We ran BEEF-vdW on rescaled rev-vdW-DF2 geometries on Pt_Ru in RuAl(100) (Al-terminated, site depth 4.3 Å) (remark: the same calculation in rev-vdW-DF2 missed its lab check on pure metals) and found that its substitution energy (Pt taken from solid Pt, Ru returned to solid Ru) is -1.25 eV.
When a germanium–vacancy defect pair (Ge_Ga–V_Ga) in gallium(III) nitride (charge -1, spin 1/2, about Cs symmetry, nucleus: Ge with 4 N at 1.79 to 1.91 Å, part of the defect, 5.12 Å from the atom with the most spin) is calculated with PBEsol on HSE06 geometries, the quadrupole coupling eQVzz/h of ⁷³Ge is 35.9 MHz and the net spin on the atom (in its Voronoi cell) is 0.000 electrons.
When the reaction SiMe3(NMe2) → SiMe3* + NMe2* (SiMe3(NMe2) = (dimethylamino)trimethylsilane) on amorphous InGaZnO4 with 6.9 OH per nm² (1.16 nm² cell, gas at 10 Pa) is calculated with transition-state theory on rev-vdW-DF2//r2SCAN+rVV10 (remark: this method missed its lab check on sticking probabilities; a lower path may exist; one patch of a glass that a learned potential made; the product can fall back, so it assumes a further step that takes 1 s; the slab has a lower form; with estimated vibrations), the log10 of the net rate per site in s⁻¹, ignoring competing reactions (150 °C) is -4.3, the log10 of the net rate per site in s⁻¹, ignoring competing reactions (250 °C) is -4.6, the log10 of the net rate per site in s⁻¹, ignoring competing reactions (350 °C) is -6.4 and the log10 of the net rate per site in s⁻¹, ignoring competing reactions (450 °C) is -7.9.
We ran RPBE//r2SCAN+rVV10 on the reaction HF(g) → HF(surface, split or whole) on HF-exposed hydroxylated m-ZrO₂(1̄11) (starting surface 4.5 bridging OH/nm², HF uptake 6.0 per nm²) (1.33 nm² supercell) (remark: not checked against measurements; a rebuilt layer, which a real surface needn't reach) and found that its mean reaction energy (from zero up to this coverage) is -0.97 eV and its mean reaction energy (from 4.5 per nm² up to this coverage) is -0.21 eV.
We ran r2SCAN+rVV10 on atomic F adsorbed on bare β-Ga₂O₃(010) (0.73 adsorbates per nm²) (remark: not checked against measurements; the gap nearly closes, so it's sensitive to the cell and method; the surface is metastable, as it has a lower form) and found that its adsorption energy (negative if bound) is -4.02 eV and its adsorption energy (against half a free F2 molecule) is -3.16 eV.
When the gas-phase reaction Al(C2H5)2Cp → Al(C2H5)2 + Cp is calculated with a collision-limit estimate on PBE0-D3(BJ) with Lindemann falloff (remark: not checked against measurements), the log10 of an upper bound on the rate constant in s⁻¹ (300 °C, in 100 Pa of N2) is -9.9.
When (2,4-dimethylpentadienyl)(ethylcyclopentadienyl)ruthenium adsorbed on a full inhibitor layer of butylphosphonic acid (bound by BuPO3H2 + OH* → PC4H10O3* + H2O; 0.7 per nm²) on methylated amorphous SiO₂ as a model for SiOCH, with 2.8 Si–CH₃ nm⁻² and 1.4 OH nm⁻² (surface cell area 1.45 nm²) is calculated with transition-state theory on ωB97M-V//r2SCAN+rVV10 (remark: not checked against measurements; one patch of a glass that a learned potential made; the slab may have a lower form; with estimated vibrations), the Arrhenius activation energy of molecular desorption (250 °C) is 0.85 eV, the log10 of the rate constant of molecular desorption in s⁻¹ (150 °C) is 8.8, the log10 of the rate constant of molecular desorption in s⁻¹ (250 °C) is 10.7 and the log10 of the rate constant of molecular desorption in s⁻¹ (350 °C) is 12.0.
When Ru(Me-amd)(CO)2 adsorbed on Ru(0001) (Me-amd: N,N'-dimethylacetamidinate) is calculated with rev-vdW-DF2 (remark: this method missed its lab check), the formation energy (against Ru(s), CH4(g), NH3(g), H2O(g) and H2(g)) is 5.23 eV.